Calculated properties

1. Pt2 Sc1 Zn1 [I4/mmm, No. 139]: DFT (PBEsol) (remark: without LO-TO splitting) maximum zone-center phonon frequency (no LO-TO splitting) 272 cm⁻¹